{"compound": "otherwise clean InAs(110)", "system": "reaction AsH2* → AsH* + H* (decomposition of an adsorbed fragment; the group's H moves to a surface As atom that is three or more bonds from its site) at two bonded surface atoms (In-AsH2 and As-H), 1.57 nm² cell", "method": "r²SCAN+rVV10", "remark": "the surface rearranged as it relaxed", "R(H-As) in the transition-state geometry, new bond [Å]": 1.69, "d(As–H) at the TS (bond cleaved) [Å]": 1.97, "lower bound on the imaginary frequency of the transition state [cm⁻¹]": 329}